Within MACE-MPA-0 (machine-learned potential), MoTiN2 (molybdenum titanium nitride) (space group No. 123) is found to have a Hill-averaged shear modulus GH of 79.70 GPa, a polycrystalline Young's modulus (Hill) of 218.4 GPa, an elastic stiffness constant C11 of 402.0 GPa, an elastic stiffness constant C12 of 305.8 GPa, an elastic stiffness constant C13 of 143.0 GPa and an elastic stiffness constant C33 of 534.4 GPa.
Ga2AlAs3 (gallium aluminum arsenide) (space group No. 119) was studied in GFN1-xTB (tight binding), where its ΘD (elastic) equals 288.9 K.
C15 SrPt2 was studied in DFT (PBEsol) (remark: without LO-TO splitting), where its highest Γ-point phonon frequency equals 197 1/cm.
ordered GeS0.5Se0.5 (space group No. 38) was studied in r2SCAN meta-GGA (remark: doubtful: it includes the strain energy of another functional's geometry), where its E_form equals -0.2 eV per atom.
Within HSE06@PBE, CsTaS3 (cesium tantalum sulfide) (space group No. 186) (ε_biax = +2% in the (0001) plane) is found to have a calculated minimum direct band gap of 1.336 eV.
ordered In0.5Ga0.5P0.5Sb0.5 (space group No. 25) (ε_biax = -1.6% in the (010) plane) was studied in DFT (PBEsol), where its volume equals 26 Å³/atom.
ordered Sn0.4Si0.6 (space group No. 12) (under +3.6% shear between [001] and [010]) was studied in DFT-LDA, where its strain-induced change in total energy equals 5.444 meV/atom and its shear stress equals 2.000 GPa.
Within Stillinger-Weber (force field), Zn7S3Se2Te2 (space group No. 44) (remark: without LO-TO splitting) is found to have a highest Γ-point phonon frequency of 449 1/cm.
Within MACE-MPA-0 (machine-learned potential), ordered Sn0.5Si0.5O2 (space group No. 3) (ε_biax = -1.2% in the (100) plane) is found to have a strain-induced change in total energy of 0.788 meV/atom and a mean in-plane stress σ∥ (positive = tensile) of -0.701 GPa.
Within MS2, Hf4PtSi3 (hafnium platinum silicide) (space group No. 6) is found to have a calculated electronic band gap of 0.0 eV.
Within PBE+U, Be3Gd2Zn3Sb3 (space group P-62m) is found to have an E_form of -0.2 eV per atom.
A sheet of HfPtSe4 was studied in DFT-LDA, where its electron affinity equals 5.1 eV.